| formula | space group | system | method | remark | result | measured |
|---|---|---|---|---|---|---|
| Ga1 Sb1 Sr1 Zr1 | Amm2 | +1% uniaxial strain along [100] | DFT-PBE | - | lattice constant a 4.081 Å; lattice constant b 4.220 Å; lattice constant c 12.76 Å; density 5.599 g/cm³; mean distance to the nearest neighbour 2.916 Å; shortest distance from Zr to its first shell of neighbours 2.937 Å | - |
| Cr1 F4 Mg1 | Cmmm | - | MACE-MPA-0 (machine-learned potential) | without LO-TO splitting | top optical phonon 473 cm⁻¹ | - |
| Zr2PtNiSi4 | Pm | -1% biaxial strain in the (001) plane | DFT (LDA) | - | density of states within about 0.2 eV of the Fermi level 0.276 states/eV per atom | - |
| Si2 Sn1 | I4/mmm | - | DFT-PBEsol | - | density 5.128 g/cm³; mean distance to the nearest neighbour 2.667 Å; lattice constant a 3.335 Å; lattice constant c 10.18 Å; shortest distance from Sn to another atom 2.978 Å | - |
| zinc-blende GaN | F-43m | - | DFT (LDA) | - | bulk modulus 202 GPa | GaN (hexagonal, P63mc): bulk modulus 188 GPa |
| Au1 Cu1 O2 | R3̄m | at 2 GPa | DFT-PBE | - | volume 12.1 Å³ per atom | - |
| BaPbSn2O6 | Pmm2 | +2% biaxial strain in the (100) plane | HSE06@PBE | - | calculated band gap 1.86 eV | - |
| stannite copper zinc germanium sulfide | I4̄2m | - | DFT-PBEsol | - | energy of formation -0.49 eV per atom | - |
| D019 Fe₃Sn | P6₃/mmc | spins alternating (0001) planes | DFT-PBEsol | - | density of states within about 0.2 eV of the Fermi level 0.964 states/eV per atom; largest spin moment on one atom 2.094 μB | Fe3Sn (D0_19, P63/mmc): ordered moment 2.27 μB (for Fe, 77 K) |
| Hf1 O6 Si2 | C2/c | - | DFT-PBE | - | volume 13.0 Å³ per atom | - |
| Ba1 Hf3 O9 Sr2 | P3̄m1 | - | MACE-MPA-0 (machine-learned potential) | - | shear modulus (Hill average) 96.81 GPa; Young's modulus (Hill average) 242.2 GPa; elastic constant C11 288.7 GPa; elastic constant C12 95.13 GPa; elastic constant C13 104.0 GPa; elastic constant C33 275.0 GPa | - |
| Na4V2O7 | C2/m | - | PBE+U | - | volume 14.9 Å³ per atom | - |